Computed values

KVOF3 in Pnma by r2SCAN+U → electron effective mass 16.00 m_e
Na3Sc3TiS8 in R-3m by r2SCAN → electron effective mass 1.70 m_e
C12H8Eu2N4O14 in C2/c by r2SCAN+rVV10 → electron effective mass 31.00 m_e
Gd2MgTiO6 in P21/c by r2SCAN → electron effective mass 4.80 m_e
CsFePO4·6H2O in P1 by r2SCAN+U → electron effective mass 0.52 m_e
AlSbO4 in I41md by r2SCAN → electron effective mass 0.33 m_e
MnTiCl6 in P-31m by r2SCAN+U+rVV10 → electron effective mass 12.00 m_e
CoTcO5 in C2/c by r2SCAN+U → electron effective mass 1.50 m_e
Ba2Mn2O5 in Pbam by r2SCAN+U → electron effective mass 1.50 m_e
BaHI2 in C2/m by r2SCAN+rVV10 → electron effective mass 0.77 m_e
SnP4O12 in Pbcn by r2SCAN → electron effective mass 0.82 m_e
Na2AsH in I4mm by r2SCAN → electron effective mass 0.22 m_e
Sr2YAlS5 in Cmc21 by r2SCAN → electron effective mass 0.52 m_e
C8H5BrCl3N3 in P21/m by r2SCAN+rVV10 → electron effective mass 3.40 m_e
CmBr2 in P63/mmc by r2SCAN+rVV10 → electron effective mass 2.80 m_e
CH3KO4S in P21/c by r2SCAN+rVV10 → electron effective mass 0.92 m_e